Simulation summary

formula  symmetry  case  functional  remark  conduction-band effective mass [m_e]  measured
Mg6S5Te  C2  -  r²SCAN  -  0.30  -
Be2F3I  Cm, #8  -  r2SCAN+D3(BJ)  -  0.48  -
C20H28Se4  P-1, #2  -  rVV10  -  1.36  -
Al2S3 (aluminum sulfide)  Cm, #8  -  MN12-L  -  0.51  -
CdBa2Se2F2  P-4m2, #115  +3.6% shear, axes [100] and [001]  GGA-PBEsol  -  0.29  -
CdSc2O4 (cadmium scandium oxide)  Fd-3m, #227  pressure: 4 GPa  GLLB-SC  -  0.44  -
GaB2NP2  P3m1  -  MS2  -  0.25  -
AlNaSiSe4  I-4, #82  lattice fixed to that of AgAlSiSe4  r²SCAN  -  0.66  -
AlLaSiO5  C2/c, #15  -  AM05  -  0.56  -
PtPdSe2O6  P-1, #2  -3% strain applied along the [001] axis  rev-vdW-DF2  doubtful: the k-points may have missed a band edge, or a crossing of bands  1.63  -
YAu2Cu3O6 (yttrium gold copper oxide)  C2/m, #12  -  r²SCAN  -  1.27  -
Zn2PbSe4 (zinc lead selenide)  I-4, #82  -  r²SCAN  -  0.08  -
K2SI3Br3  Fmm2, #42  -  PBEsol+D3  -  0.29  -
C10H10Cl2CdN6O2  P-1, #2  -  r2SCAN+D3(BJ)  doubtful  4.51  -
Ba2SiO4  P21/m, #11  (100) plane strained biaxially by -2.4%  HSE  -  0.45  -
K2CN2  C2/m  -  HLE17  -  0.73  -
SrSnZr2O6  R3  at 8 GPa  MS-B86bl  -  0.71  -
2H-ZnSe  -  -1.5% strain applied along the [11-20] axis  DFT-LDA  -  0.09  unstrained ZnSe (cubic, F-43m): electron mass = 0.16 m_e
CsRbAg6Te4 (cesium rubidium silver telluride)  C2/m, #12  +1.6% strain applied along the [001] axis  GGA-PBEsol  -  0.68  -
3R-CuLaO2  -  (11-20) plane strained biaxially by -1.5%  r²SCAN  -  0.70  -
CaF2 (calcium fluoride)  Fm-3m, #225  (110) plane strained biaxially by -1.5%  SCAN+rVV10  -  0.56  -
WMoO6 (tungsten molybdenum oxide)  -  sheet  GGA-PBEsol  -  0.47  -
InAlS2 (indium aluminum sulfide)  I-42d, #122  -  GGA-PBEsol  -  0.34  -
Cl  Cmce, #64  -  r2SCAN+D3(BJ)  -  2.88  -
C8H6S2  P21/c  -0.75% uniaxial strain along [001]  HLE17  -  3.70  -
AgBSe2  I-42d, #122  -  HSE  -  0.35  -
BaBi2O4 (barium bismuth oxide)  Cmcm, #63  -  GGA-PBEsol  -  0.60  -
Mg2CdZnTe4 (magnesium cadmium zinc telluride)  I-42m, #121  (001) plane strained biaxially by +1%  r²SCAN  -  0.16  -
W2PbBa3O6F8  P1, #1  -  GGA-PBEsol  doubtful  2.10  -
Sn3S4Se2  -  sheet  r²SCAN  doubtful  0.35  -
LiNaGeTeO6  R3, #146  (0001) plane strained biaxially by -1%  GGA-PBEsol  -  0.49  -
BiTaO4 (bismuth tantalum oxide)  P-4m2, #115  -  GGA-PBEsol  -  0.91  -